{"compound": "Ru(0001) (clean surface)", "system": "reaction SiH3(NiPr2) → SiH2(NiPr2)* + H* (SiH3(NiPr2) = (diisopropylamino)silane) at a full inhibitor layer of butanethiol (bound by BuSH → C4H9S* + ½ H2; 5.7 per nm²), less one molecule per cell,, surface cell area 1.57 nm²", "method": "rev-vdW-DF2//r2SCAN+rVV10", "remark": "not checked against measurements; other bonds change too", "reaction energy (from the separated reactants to the adsorbed products) [eV]": -0.88}
{"compound": "Mo(110) (clean surface)", "system": "reaction MeSH → CH3S* + H* (MeSH = methanethiol), surface cell area 1.12 nm²", "method": "rev-vdW-DF2//r2SCAN+rVV10", "remark": "not checked against measurements", "reaction energy (from the separated reactants to the adsorbed products) [eV]": -3.23}